Simulation summary

We ran EAM (force field) on TiMoAl6 [C2/m] (remark: doubtful: it relaxed to a cell whose proportions differ from the given one's by over 8%) and found that its shear modulus (Hill average) is 20.71 GPa and its Young's modulus (Hill average) is 54.72 GPa.